DFT results

1. 2-fold supercell of the (10-11) grain boundary in ruthenium with oxygen replacing the host atom at the more open site: r2SCAN meta-GGA grain boundary segregation energy per defect 0.638 eV, grain-boundary energy γGB 0.959 J m⁻², excess volume per unit grain boundary area 0.615 Å, specific resistance 0.6167 fΩ m²
2. Σ19(331) grain boundary in Cu with S in hole 1 and S in hole 2, in a 2-fold cell: PET-MAD (a learned potential) grain boundary segregation energy per defect -0.729 eV, grain-boundary energy γGB 0.0730 J m⁻², excess volume per unit grain boundary area 1.22 Å
3. (11-22) grain boundary in Ru with a vacancy at the expanded site: r2SCAN meta-GGA grain boundary segregation energy per defect -0.224 eV, grain-boundary energy γGB 2.53 J m⁻², excess volume per unit grain boundary area 0.578 Å, specific resistance 0.6335 fΩ m²
4. Cu Σ5(210) GB with a vacancy at its large-volume site: PET-MAD (a learned potential) grain boundary segregation energy per defect -1.12 eV, grain-boundary energy γGB 1.05 J m⁻², excess volume per unit grain boundary area 0.230 Å
5. Rh Σ11(113) GB with P substituted at its most open site: PET-MAD (a learned potential) grain boundary segregation energy per defect -1.11 eV, grain-boundary energy γGB -1.05 J m⁻², excess volume per unit grain boundary area 1.00 Å
6. a Σ3(112) grain boundary in W with S for its tight atom: PET-MAD (a learned potential) grain boundary segregation energy per defect -1.75 eV, excess volume per unit grain boundary area 1.10 Å
7. Σ7(123) grain boundary in Mo (structure 2) with C at interstitial site 2: r2SCAN meta-GGA grain boundary segregation energy per defect -1.89 eV, excess volume per unit grain boundary area 0.365 Å, specific resistance 0.8324 fΩ m²
8. Mo Σ3(110) twist GB co-doped with S and C at interstitial sites 1 and 2, respectively: PET-MAD (a learned potential) grain boundary segregation energy per defect -0.901 eV, grain-boundary energy γGB -0.715 J m⁻², excess volume per unit grain boundary area 0.710 Å
9. Σ17(530) grain boundary in Cu with C at both interstitial site 1 and the loose substitutional site: PET-MAD (a learned potential) grain boundary segregation energy per defect -0.154 eV, grain-boundary energy γGB 0.774 J m⁻², excess volume per unit grain boundary area 0.670 Å
10. Σ17(223) copper grain boundary with oxygen replacing the host atom at the roomy site: PET-MAD (a learned potential) grain boundary segregation energy per defect -0.568 eV, grain-boundary energy γGB 0.367 J m⁻², excess volume per unit grain boundary area 0.520 Å
11. (31-40) GB in ruthenium decorated with C in void 2 and missing its tightly packed Ru atom: PET-MAD (a learned potential) grain boundary segregation energy per defect -0.905 eV, grain-boundary energy γGB 1.72 J m⁻², excess volume per unit grain boundary area 0.466 Å
12. Σ3(112) GB in W with Si segregated to the large-volume substitutional site: r2SCAN meta-GGA grain boundary segregation energy per defect -0.468 eV, excess volume per unit grain boundary area 1.11 Å, specific resistance 1.873 fΩ m²
13. S-doped Ru (10-11) grain boundary (dopant at interstitial position 1, cell enlarged 2-fold): PET-MAD (a learned potential) grain boundary segregation energy per defect 0.0515 eV, grain-boundary energy γGB 0.43 J m⁻², excess volume per unit grain boundary area 0.518 Å
14. a Σ3 twist (110) grain boundary in Mo with S in hole 1 and O in hole 2: PET-MAD (a learned potential) grain boundary segregation energy per defect -1.52 eV, excess volume per unit grain boundary area 0.894 Å
15. Σ5(210) grain boundary of Co doped interstitially with S at site 1: r²SCAN (relaxing) grain boundary segregation energy per defect -1.98 eV, grain-boundary energy γGB -0.827 J m⁻², excess volume per unit grain boundary area 0.772 Å, specific resistance 1.345 fΩ m²
16. a Σ13(510) grain boundary in W with B in hole 1 and B in hole 3: r2SCAN meta-GGA grain boundary segregation energy per defect -3.33 eV, excess volume per unit grain boundary area 0.680 Å